Computed values

| Crystal | Space group | Method | E_form [eV per atom] |
|---|---|---|---|
| Ta2Pd9Zn | P4/mmm | r²SCAN | -0.47 |